Compound; Space group; Case; Method; Remark; Result
Au1 Ca2 Ge4 Ir3; P-4m2; neutral interstitial Xe, 30 atoms per supercell; r²SCAN+SOC; -; DOS within ~0.4 eV of EF 0.403 states/eV per atom
Cd2 Mn1 O6 Sb1; C2/m; Cu at the Cd position, 1 out of 8; DFT-PBEsol; not the ground state; theoretical highest occupied to lowest unoccupied eigenvalue gap 0.000 eV